Calculated properties

## L12 CrPt3 in #221, biaxially strained by +2.25% in the (110) plane, cell otherwise fixed
DFT-PBEsol results
magnetization M: 0.66 μ_B/atom
experimental value: unstrained CrPt3 (Cu3Au type, Pm-3m): saturation moment per atom 0.545 μB (0 K, ordered state)

## LaCo2Ga in #166
r²SCAN+SOC results
magnetization M: 0.80 μ_B/atom

## Ir5Co3 in #123
DFT (r2SCAN) results
magnetization M: 0.81 μ_B/atom

## AgScMnCl6 in #149
DFT-PBEsol results
magnetization M: 0.56 μ_B/atom

## V3SnO8 in Immm
optB86b-vdW+U results
magnetization M: 0.25 μ_B/atom

## Ba2LaRuO6 in #148, +2% strain along the [11-20] axis, no transverse cell relaxation
WC results
remark: not the ground state
magnetization M: 0.30 μ_B/atom

## TiV3C2 in #156, in the TiTa3C2 lattice
DFT-PBEsol results
magnetization M: 0.10 μ_B/atom

## Gd2AsN in #123
DFT-PBEsol results
magnetization M: 3.49 μ_B/atom

## MgMnNi4Au2N2 in #139, under biaxial strain of -2% in the (100) plane
DFT-PBEsol results
remark: not the ground state
magnetization M: 0.35 μ_B/atom

## La2EuCaMg2 in #139
DFT (r2SCAN) results
magnetization M: 1.26 μ_B/atom

## MnTe (manganese(II) telluride) in #119
DD-r²SCANH results
magnetization M: 0.00 μ_B/atom

## MgMnPt2 in Pmmm, at 3 GPa
PBEsol+SOC results
magnetization M: 0.00 μ_B/atom

## MnCu8 in I4/mmm, on the lattice of MnPt8
HSEsol results
magnetization M: 0.52 μ_B/atom

## FrOsF6 in R-3
DFT-PBEsol results
magnetization M: 0.38 μ_B/atom

## Ba2ZrMnO6 in Fm-3m
r²SCAN+rVV10 results
remark: not the ground state
magnetization M: 0.30 μ_B/atom

## Sr2MnO2Cl2 in #139, +0.8% uniaxial deformation along [001]
r²SCAN+rVV10 results
magnetization M: 0.71 μ_B/atom